Computed values

Formula	Space group	System	Theory	Remark	Result	experiment
BaIr4In6(100) surface	I-42m	10.5 Å thick film	r²SCAN+SOC	-	calculated energy gap 0.00 eV	-
cotunnite-type MnF2	Pnma	(010) surface, 10.5 Å film	HSEsol	not the ground state	largest atomic spin magnetic moment 4.443 Bohr magnetons	-
Ca6AuAg	I4/mmm	-	DFT-r2SCAN	-	ΔHf -0.29 eV atom⁻¹	-
CuAg2Sn3Sb3	R3	-	r²SCAN+rVV10	-	DOS near EF (about ±0.4 eV) 0.432 states/eV per atom; ΔH_mix relative to CuSnSb (P3m1) and AgSnSb (P3m1) 17.97 meV/atom	-
TiPtCuAl	F-43m	-	mTASK	-	calculated energy gap 0.00 eV	-
SrRh4Si3	P4/mmm	neutral Vac_Rh defect, vs. pure elements, 32 atoms/cell	DFT-PBEsol	-	E_f 2.68 eV	-
Sc2CrH6	Fm-3m	(111) surface, 11.2 Å film	DFT (LDA)	-	calculated energy gap 0.71 eV	-
CuGe2P3(010) surface	Imm2	11.3 Å thick film	DFT-HSE06	-	calculated energy gap 0.00 eV	bulk CuGe2P3 (phase not stated): band gap 0.9 eV (298 K)